silver beryllium tin selenide Ag₂BeSnSe₄ (I-4) by r²SCAN's harmonic phonons, and in part a learned potential's expansion of a structure that it relaxed and DFT didn't => zero-point shift of the gap, with r2SCAN's phonons -54 meV, shift of the gap at 300 K from the static crystal's, with r2SCAN's phonons -80 meV, change of the gap with temperature near 300 K, with r2SCAN's phonons -0.170 meV/K
chalcopyrite ZnSnP2 (I-42d) by r²SCAN's harmonic phonons, and in part a learned potential's expansion of a structure that it relaxed and DFT didn't => zero-point shift of the gap, with r2SCAN's phonons -75 meV, shift of the gap at 300 K from the static crystal's, with r2SCAN's phonons -151 meV, change of the gap with temperature near 300 K, with r2SCAN's phonons -0.385 meV/K